DFT results

Task: estimate the BEEF-vdW result for a (10-10) slab of Bi2PdSn3Sr3 (No. 189) (d_slab = 7.1 Å).
Answer: density of states within about 0.2 eV of the Fermi level 0.274 states/eV per atom

Q: What does DFT-r2SCAN give for the (11-20) surface of In3Se (R-3m) (9.8 Å film)?
A: The density of states within about 0.2 eV of the Fermi level is 0.362 states/eV per atom.

Task: estimate the DFT-HSE06 result for a (101) slab of Cu2MoPt3 (No. 123) (d_slab = 8.0 Å).
Answer: density of states within about 0.2 eV of the Fermi level 0.474 states/eV per atom

Q: What does DFT (LDA) give for a (11-20) slab of PPdSr (No. 187) (d_slab = 6.1 Å)?
A: The density of states within about 0.2 eV of the Fermi level is 1.042 states/eV per atom.